First-principles data

- indium zinc oxide (amorphous, 1 In per 5 Zn), In atom (bonded to 5 O; to 6 O without the defect; 3.99 Å from the defect) at an O vacancy holding one H (charge +1; as H on metal; the missing O was bonded to 4 Zn; nearest metals Zn at 1.9 Å, Zn at 1.9 Å, Zn at 2.1 Å, Zn at 2.6 Å and Zn at 3.2 Å): r²SCAN (remark: not checked against measurements; a learned potential made the glass; without the cell's charged background, about 0.2 eV higher per unit of positive charge; with the core hole its sign may differ) initial-state In 1s binding-energy shift (relative to its element's mean in the defect-free film) 0.31 eV, initial-state In 1s binding-energy shift (relative to the same atom without the defect) 0.08 eV
- reaction Zr(CH3O)(MeCp)2(CH3)* → Zr(CH3O)(MeCp)(CH3)* + (MeCp)* on Si-terminated ZrSi2(021) (axes c < a < b): r²SCAN+rVV10//rev-vdW-DF2 (remark: the same calculation in rev-vdW-DF2 missed its lab check; the saddle is mainly another motion than the bond's breaking) activation barrier from the adsorbed reactant 1.90 eV, energy of the transition state relative to the gas-phase reactant 0.28 eV
- O-site P in free-standing BiOCl single layer: HSE06 (remark: such values missed their lab check) transition level above valence band (+2/+1) 2.10 eV, transition level below conduction band (+2/+1) 1.67 eV, transition level relative to the vacuum level (+2/+1) -6.08 eV, transition level above valence band (-1/-2) 4.02 eV, transition level below conduction band (-1/-2) -0.25 eV, transition level relative to the vacuum level (-1/-2) -4.16 eV
- Br-modified Al(110) (6.7 Br nm⁻² added to the bare surface), recoil ejection of AlBr from the surface, recoil of 3.651 eV along the outward normal given to the entire AlBr group with the ligands it shares with neighbours, 7 Al–Al, 1 Al–Br and 1 Br–Al surface bonds, Al 2.24 Å beneath the top atom, cell area 0.90 nm², 0 K, one trajectory: r²SCAN molecular dynamics magnetic moment within the AlBr's atomic spheres (at 22.71 fs) 0.00 μB, magnetic moment within the AlBr's atomic spheres (at 46.06 fs) 0.00 μB, magnetic moment within the AlBr's atomic spheres (at 71.76 fs) 0.00 μB, magnetic moment within the AlBr's atomic spheres (at 102.48 fs) 0.00 μB, magnetic moment within the AlBr's atomic spheres (at 129.75 fs) 0.00 μB, magnetic moment within the AlBr's atomic spheres (at 160.92 fs) 0.00 μB
- monoclinic Ga2O3, vanadium substituting for gallium, charge +1, spin 1/2, on the Ga site with 6 O at a mean 2.00 Å, about Cs symmetry, nucleus: Ga with 6 O at 1.93 to 2.08 Å, 3.07 Å from the atom with the most spin, mean of 2 alike: HSE06 (remark: the isotropic part lacks core polarization) principal ⁶⁹Ga hyperfine value (smallest in size) 75.1 MHz, principal ⁶⁹Ga hyperfine value (middle in size) 75.3 MHz, principal ⁶⁹Ga hyperfine value (largest in size) 81.8 MHz
- amorphous In-Ga-Zn oxide (In:Ga:Zn = 5:1:3), Zn atom (bonded to 5 O; to 4 O without the defect; 3.44 Å from the defect) at interstitial H (charge -1; as H on metal; nearest metals Zn at 1.7 Å, In at 1.9 Å, Zn at 2.6 Å, In at 3.2 Å and In at 3.3 Å): HSE06 on r²SCAN geometries (remark: such values missed their lab check; a learned potential made the glass; usually not the lowest form at this charge; includes a lasting rearrangement of the glass) quadrupole coupling C_Q of ⁶⁷Zn -19.1 MHz
- gaseous AlCl3(C2H4), name: trichloro(ethylene)aluminium: binary-encounter-Bethe (BEB) theory on G0W0 levels//ωB97X-D3(BJ) (remark: not checked against measurements) electron-impact ionization rate coefficient (Maxwellian electrons, kT = 2 eV) 3e-16 m³/s, electron-impact ionization rate coefficient (Maxwellian electrons, kT = 3 eV) 3e-15 m³/s, electron-impact ionization rate coefficient (Maxwellian electrons, kT = 5 eV) 2.3e-14 m³/s, electron-impact ionization rate coefficient (Maxwellian electrons, kT = 10 eV) 1.3e-13 m³/s
- loss of one Cl atom from adsorbed Zn(C2H5)2Cl to the W(110) surface, leaving Zn(C2H5)2* and Cl*: harmonic transition-state theory on optB88-vdW//rev-vdW-DF2 (remark: the same calculation in rev-vdW-DF2 missed its lab check on barriers; no saddle, as the path falls straight to the products) log10 of the backward rate constant in s⁻¹ (300 °C, per site at unit coverages) 0.2
- uncharged 180° domain wall in an SnS-type monolayer of Sn2SeTe (Sn and Se above, Sn and Te below), started between two rows, two walls per 6 cells: LDA (remark: not checked against measurements; the walls overlap; the wall may be at a saddle, and functionals differ widely) wall energy (negative if stripes are preferred) 6.69 meV/Å, peak polar displacement between the walls as a share of the uniform layer's 0.38
- BN (F-43m), Si_{i} center: DD-RSH-CAM (remark: a lower state may be missing; the guest may have taken a host atom's site; this method missed its lab check on levels) zero phonon line (electron capture at charge +2) 3.51 eV, relaxation energy (electron capture at charge +2) 1.23 eV, mean phonon energy (electron capture at charge +2) 82 meV, lower bound on the Huang Rhys factor (electron capture at charge +2) 15.0, classical barrier to nonradiative capture (electron capture at charge +2) 1.06 eV, emission peak if radiative (electron capture at charge +2) 2.28 eV
- CH3CH2CHCH2_ads on rhodium (100): RPBE//rev-vdW-DF2 (remark: the same calculation in rev-vdW-DF2 missed its lab check) adsorption energy (negative if bound) -0.31 eV, formation energy (against CH4(g) and H2(g)) 3.52 eV
- aqueous [Ag(C3H4N2)2]⁺, linear, singlet, ligand bound by 2 ring N, protonated at ring N ×2; ligand, in any protonation state: imidazole: ωB97M-V/SMD//B3LYP-D4 with no outer waters HOMO energy -9.291 eV, LUMO energy (may be a diffuse state) 0.878 eV, continuum solvation energy -196.5 kJ/mol, dipole moment (about the center of mass) 3.84 D
- V2AlC (P63/mmc), magnesium diffusion by exchange with a vacancy, Al-site substitutional–vacancy pair, vacancy also on the Al site: optB86b-vdW on r²SCAN geometries (remark: not checked against measurements) solute-vacancy binding energy (positive if they attract) -0.04 eV
- Ni atom inserted into amorphous HfAl2O5, q = +2, cell-to-cell mean: PBEsol on r²SCAN geometries (remark: not checked against measurements; a learned potential made the glass; a lower path may be missing) barrier to migrate 10 Å from its lowest site 2.02 eV
- TiSi2 (Cmcm), free-standing 1.47 nm diameter [100] nanowire, 42 atoms per repeat, as Ti14Si28: RPBE on rescaled r²SCAN geometries (remark: not checked against measurements) excess energy over the bulk crystal (0 K) 0.413 eV/atom, excess energy per nominal surface area (0 K) 1.68 J/m²
- IrCl(CO)3_ads → IrCl(CO)2_ads + CO_ads on the Al/Ir-terminated (110) face of IrAl (areal density of preadsorbed Ir = 15.6 nm⁻²), simulation cell of 1.02 nm² in the surface plane: harmonic transition-state theory on optB88-vdW//rev-vdW-DF2 (remark: the same calculation in rev-vdW-DF2 missed its lab check on clean surfaces' barriers; the barrier may be far too high, as the path may not begin at the reactant's lowest pose; may be too fast, as any rise to the separated fragments isn't counted) log10 of the reaction probability per collision from the gas (300 °C) 0.0
- displacement of 2 H2O from aqueous [Ga(H2O)6]³⁺ by one C8H4O4²⁻ ion to form [Ga(C8H4O4)(H2O)4]⁺, ligand, in any protonation state: phthalate: ωB97M-V/SMD//B3LYP-D4 with 12 explicit outer waters (remark: this method missed its lab check; the method's mean absolute error on like measurements is 2.5 log units) log10 of the binding constant at 25 °C 3.8, standard Gibbs energy of reaction at 25 °C -21.7 kJ/mol
- HfSiO4 (I41/amd), nearest-neighbor Al_{Si}–La_{Hf} pair, charge -1, spin 1/2, about C1 symmetry, nucleus: Hf with 8 O at 2.05 to 2.30 Å, 2.05 Å from the atom with the most spin: r²SCAN on HSE06 geometries (remark: the isotropic part lacks core polarization) isotropic ¹⁷⁷Hf hyperfine coupling a -17.7 MHz, axial ¹⁷⁷Hf hyperfine coupling b (A∥ = a + 2b) 0.28 MHz
- Cr-substituted polar orthorhombic Hf0.5Zr0.5O2 with Cr on 12.5% of cation sites and 3.12% of the O sites vacant to compensate it, zero stress, single Hf14Zr14Cr4O62 SQS, homogeneous polarization switching via Pbcm, O ions crossing the cation planes: HSE06 on r²SCAN+rVV10 geometries theoretical band gap (at the transition state) 3.68 eV
- Ni3Si (Pm-3m), W_{Si} center, Δμ_i ≤ 0 and vacancy E_f ≥ 0 as the only bounds on the rich limits, no limits from other compounds: RPBE on r²SCAN geometries (remark: not checked against measurements) solution energy (Ni-rich, W from bulk W) -0.13 eV, solution energy (Si-rich, W from bulk W) 1.58 eV
- 2H-MoS2 (P63/mmc) with 12.5% of the Mo atoms replaced by Zr (2.3×10²¹ cm⁻³), layered bulk, neutral dopants in a periodic supercell, undoped r2SCAN+rVV10 lattice parameters, without SOC: r²SCAN on r²SCAN+rVV10 geometries (remark: the same calculation in HSE06 missed its lab check) optical effective mass (undoped host with as many holes in rigid bands) 1.08 m_e, unscreened plasma energy (undoped host with as many holes in rigid bands) 2.42 eV
- hydroxylated monoclinic HfO2(-111), with 2.3 terminal OH and 2.3 bridging OH per nm², C atom (bonded to 2 H, N and C; one of 2 alike) of intact adsorbed HNEt2, coverage 0.76 per nm²: r²SCAN on r²SCAN+rVV10 geometries Bader charge of C (ground state) 0.36 e, Bader charge of C (with the core hole, counting its charge) -0.77 e, adsorbate's gain of Bader electrons with the core hole (which overstates the charge transfer) 0.13
- TiN(001)/a-Ta2O5/TiN(001) (+5.2 O/nm²), O atom (bonded to 1 H at 0.97 Å, 1 Ti at 2.06 Å and 1 Ta at 2.13 Å; bonded to the added H; 2.0 Å into the amorphous Ta2O5 from the electrode's outer plane) at interstitial H (2.4 Å into the amorphous Ta2O5 from the electrode's outer plane) in a stack: r²SCAN ΔSCF (remark: atoms' shifts narrowly missed their lab check; one small model of the interface) core-level O 1s binding-energy shift (relative to the same atom without the defect) 1.82 eV
- reactant complex of the gas-phase ligand exchange Ir(hfac)(CO)2 + BH3 → IrH(CO)2 + BH2OC(CF3)(CHC(CF3)(O)), singlet; hfac: hexafluoroacetylacetonate: PBE0-D3(BJ)//ωB97X-D3(BJ) (remark: not checked against measurements) enthalpy at 298 K relative to the separated reactants -54.7 kJ/mol